DFT results

B2GP-PLYP-D3(BJ)//ωB97X-D3(BJ) predicts that gaseous ReF5 (name: rhenium pentafluoride) (remark: the singlet is spin-contaminated, so the true gap is probably about twice this) has an electronic energy of the singlet relative to the triplet of 0.39 eV.
LAK on r2SCAN geometries predicts that an In atom (bonded to 5 O and 1 H; to 6 O without the defect; 1.86 Å from the defect) at interstitial H (charge -1; as H on metal; nearest metals Zn at 1.8 Å, In at 1.9 Å, In at 2.8 Å, Ga at 2.8 Å and In at 3.1 Å) in InGaZnO$_{4}$ in a low-density amorphous state at 5.24 g/cm³ (remark: such values missed their lab check, which had only other elements; a learned potential made the glass; usually not the lowest form at this charge) has a quadrupole coupling C_Q of ¹¹⁵In of -271 MHz.